{"compound": "amorphous InGaZnO4 (cooled at 270 K/ps)", "system": "Ga atom (bonded to 4 O at 1.87 to 1.92 Å), defect-free, quenched sample 2", "method": "LAK on r2SCAN geometries", "remark": "such values missed their lab check; a learned potential made the glass", "nuclear quadrupole coupling constant C_Q of ⁷¹Ga [MHz]": 12.8}